Simulation summary

Task: estimate the DFT-r2SCAN result for Hf substituting for In near the a-HfO₂/a-In₂O₃ interface (4.1 Å into the amorphous In2O3 from interface 1, at a site bonded to 6 O) (remark: one site in one model; shallow levels aren't counted).
Answer: stable charge across the gap of amorphous In2O3 1 e